Within MACE-MPA-0 (machine-learned potential), K2NiF4-type barium orthostannate (under uniaxial strain of +2% in the [110] direction, other dimensions fixed) is found to have an elastic strain energy of 3.257 meV per atom and a longitudinal stress in uniaxial tension (+) or compression (−) of 2.973 GPa.
full-Heusler TaFe2Al (No. 225) (+1.6% (110) biaxial strain) was studied in PBEsol (remark: doubtful: the gap is so narrow that the bands may be crossed or inverted), where its theoretical band gap E_g equals 0.13 eV.
MgBe2Zn2Te5 (R3m) was studied in r2SCAN, where its theoretical E_g^dir equals 2.382 eV.
Within PBEsol, CsAlC2O6 (No. 148) is found to have a direction-averaged optical dielectric constant of 2.697, a mean long-wavelength refractive index of 1.642 and a signed birefringence (n_ε − n_ω) of -0.139.
Within r2SCAN, niobium titanium carbide (NbTi5C6) (No. 164) ([0001] axis strained uniaxially by +1.5%) is found to have a V/N of 10.4 Å³ per atom.
Within r2SCAN, the Zr-Ag-Al compound Zr2AgAl3 (No. 166) is found to have a mean density of states in a window of roughly ±0.2 eV centred on E_F of 0.768 states/eV per atom, a Drude plasma energy ħω_p averaged over directions of 2.944 eV, an in-plane Drude plasma frequency of 3.008 eV, a Drude plasma energy ħω_p along the c axis of 2.811 eV, a product of resistivity and electron mean free path, averaged over directions of 19.30 10⁻¹⁶ Ω m² and an ab-plane ρ × λ of 18.58 10⁻¹⁶ Ω m².
MgZr3Pt2CuAl2 (Amm2) was studied in HSEsol, where its theoretical band gap E_g equals 0.00 eV.
the Ca-La-Cu compound CaLaCu (No. 63) was studied in HSE12, where its V/N equals 31.7 Å³ per atom.
Experiment gives BaF2 (Pnma) a bulk modulus of 51 GPa (PbCl2 type). orthorhombic barium fluoride was studied in PBEsol, where its K_0 equals 59 GPa.
Within optB88-vdW, TiSn3S6Te2 (No. 156) ([11-20] axis strained uniaxially by -4.5%) is found to have a V/N of 24.7 Å³ per atom.
Within AM05, Ba2SrCaC4O12 (Pm) (remark: doubtful: it includes the strain energy of another functional's geometry) is found to have an energy relative to the composition-weighted average of BaCaC2O6 and BaSrC2O6 in their P21/m forms of 3.339 meV per atom.
the Ti-Al compound Ti4Al3 (No. 191) was studied in HSE12s+SOC, where its V/N equals 16.0 Å³ per atom.